DFT results

RPBE run on Ca2Ag17 [R-3m] (remark: relaxed again to a volume 8% larger than its try's) finished: *CO adsorption energy ΔE from RPBE = -0.32 eV
RPBE run on (0 0 1) tetragonal CsTi2As2O surface [I4/mcm, #140], slab: large finished: *CO adsorption energy ΔE from RPBE = -0.12 eV
RPBE run on (1 1 0) tetragonal ZrTaN surface [P4/nmm, #129], slab: large finished: *CO adsorption energy ΔE from RPBE = -2.84 eV